## Al, (001) film, ≈12-Å-thick layer
LDA results
vacuum work function: 4.40 eV

## Ba1 Cd2(110) surface (Imma, #74), slab thickness = 6.6 Å
PBEsol results
vacuum work function: 2.93 eV

## Cu1 In2 Sb2(001) surface (P2₁/c, #14), slab thickness = 5.6 Å
HSE06 results
vacuum work function: 3.96 eV

## Cl2 Hf1 Te2(110) surface (C2/m, #12), slab thickness = 10.7 Å
HSE06 results
remark: doubtful
vacuum work function: 5.33 eV

## Ta2AuAl, (110) film, about 8 Å thick, with Sn for the outermost Al
SG4 results
vacuum work function: 4.35 eV

## Nb2 Ta6 Ti1(112̄0) surface (P3̄m1, #164), slab thickness = 6.9 Å
PBEsol results
vacuum work function: 4.84 eV

## Al4 Cu1(112̄0) surface (R3̄m, #166), slab thickness = 11.2 Å
r2SCAN+D3(BJ) results
vacuum work function: 4.24 eV

## Ba2Pt3, (110) film, about 7 Å thick, with Pd for the outermost Pt
rev-vdW-DF2 results
vacuum work function: 3.10 eV